Formula, Space group, Case, Functional, Remark, Result, experiment
Rh3Cd, P63/mmc, -, mBEEF, doubtful, "near-Fermi-level density of states (DOS, window half-width ≈ 0.2 eV) 0.974 states/eV per atom", -
MgScAg2, Fm-3m, -, LDA, -, average volume per atom 17.7 Å³ per atom, -
full-Heusler TiFe2Ge, Fm-3m, in the TiFe2Si lattice, LDA, -, max. atomic spin moment m_s 0.000 μB, -
Sn2Ge3SiN8, R3m, +1.5% uniaxial strain along [0001], mBJ, -, calculated E_g (direct) 2.377 eV, -
In2Ti2O7, C2/m, -1% equibiaxial strain in (001), HSE06, -, average volume per atom 13.5 Å³ per atom, -
Be2Cd2STe3, P-4m2, in the Be2Zn2STe3 lattice, r2SCAN, -, calculated VBM–CBM gap 1.46 eV, -
CaLaAuCu, P3m1, -, r2SCAN, -, density ρ 6.859 g/cm³; mean NN distance 2.786 angstrom; cell parameter a 4.927 angstrom; lattice constant c 5.061 angstrom; avg. NN distance at the Au site (2 neighbors) 2.530 angstrom, -
Ba3CaTa2O9, P-3m1, [1-100]–[11-20] shear strain: +3%, r2SCAN+SOC, -, ΔE vs. the undeformed cell 3.447 meV atom⁻¹; shear stress 2.503 GPa, -
Cu2Se, C2/m, on the lattice of Cu2Te, TASK, -, "near-Fermi-level density of states (DOS, window half-width ≈ 0.2 eV) 0.084 states/eV per atom", -
MgGeAs2O8, C2/m, in the MgGeP2O8 lattice, PBEsol, -, static ε_r 9.7, -
chalcopyrite MgSiN2, I-42d, +4.5% uniaxial strain along [110], PBEsol, -, calculated VBM–CBM gap 3.49 eV, unstrained MgSiN2 (Pna21): band gap 5.6 eV (X-ray emission and absorption)
SnSTe, P63mc, uniaxially strained by -1% along [1-100], HSE06+D3(BJ), -, average volume per atom 25.2 Å³ per atom, -
V7Rh, Im-3m, -, PBEsol, -, ρ(300 K) 25.4 μΩ·cm, -
Rb2TiCl4Br2, I4/mmm, -, HSE06, -, calculated E_g (direct) 3.036 eV, -
MgSn2Se3, P-3m1, -, PBEsol, -, average volume per atom 24.6 Å³ per atom, -
MnFeAl, Fmm2, -, PBEsol, -, density ρ 6.843 g/cm³; mean NN distance 2.391 angstrom; mean nearest-neighbour (NN) distance of manganese for a coordination number of 8 2.439 angstrom; mean nearest-neighbour (NN) distance of iron for a coordination number of 8 2.417 angstrom, -
AgInGeTeS3, P1, -, LC-ωPBE, -, calculated VBM–CBM gap 7.01 eV, -
HfZr2S6, P-31m, -, HSEsol, -, calculated VBM–CBM gap 1.62 eV, -
BaCa2As2, P-3m1, -, PBEsol, without LO-TO splitting, highest phonon wavenumber at q = 0 (without LO–TO splitting) 205 cm-1, -
AlInO2Cl2, Pmm2, -, HSE06+D3(BJ), doubtful: the cell and its end members may not have kept one structure, mixing energy relative to InOCl and AlOCl in the Pmmn structure 92.58 meV atom⁻¹, -
LiBiTe2, R-3m, -, rSCAN, -, calculated VBM–CBM gap 1.39 eV, -
YZnP, P-6m2, -, PBEsol, doubtful, "phonon-limited basal-plane resistivity at 300 K 41.25 μΩ·cm; ρ_c (phonon-limited, 300 K) 52.31 μΩ·cm; electron-phonon coupling constant λ 0.174; electron MFP at 300 K 18.57 nm", -
HfV3C4, Pm-3m, -, LDA, -, longitudinal sound velocity v_l (polycrystalline) 8.475 km s⁻¹; aggregate shear-wave velocity V_S 5.114 km s⁻¹; θ_D from the mean sound velocity 796.4 K, -
Ti3VC2, R-3m, -, PBEsol, -, formation energy per atom -0.65 eV atom⁻¹, -
NbMo7, Im-3m, -, PBEsol, -, "near-Fermi-level density of states (DOS, window half-width ≈ 0.2 eV) 0.611 states/eV per atom; G_H 126.7 GPa; Young's modulus (Voigt–Reuss–Hill average) 328.3 GPa; second-order elastic constant C11 489.5 GPa; second-order elastic constant C12 157.5 GPa; second-order elastic constant C44 105.6 GPa", -
ZnSe, P3m1, "(0001) in-plane biaxial strain of +3%, no out-of-plane cell relaxation", MS2, -, calculated VBM–CBM gap 1.41 eV, "unstrained ZnSe (cubic, F-43m): band gap 2.6 eV"
CsNaHgF6, P312, -, SevenNet-0 (machine-learned potential), -, average volume per atom 22.3 Å³ per atom, -
Y2C electride, R-3m, +1.6% biaxial strain in the (0001) plane, optB88-vdW, -, calculated VBM–CBM gap 0.00 eV, "unstrained Y2C (R-3m): band gap 0 eV (metallic, no gap)"
SnSe2, R3m, -, vdW-DF2, doubtful: it relaxed to a cell whose proportions differ from the given one's by over 8%; without LO-TO splitting, highest phonon wavenumber at q = 0 (without LO–TO splitting) 153 cm-1, -
LaClBrI, R3m, -, r2SCAN+D3(BJ), -, hole effective mass m_h* harmonically averaged over directions 0.796 m_0, -
CrSnO2, P63/mmc, +1.5% equibiaxial strain in (11-20), r2SCAN+rVV10, -, "near-Fermi-level density of states (DOS, window half-width ≈ 0.2 eV) 0.100 states/eV per atom; spin polarization near the Fermi level 5.12 %; max. atomic spin moment m_s 2.627 μB; ΔE vs. the undeformed cell 5.046 meV atom⁻¹; average in-plane stress (tensile positive) 4.261 GPa", -
InAl2P2Sb, P3m1, +2.4% equibiaxial strain in (0001), PBEsol, -, calculated VBM–CBM gap 0.00 eV, -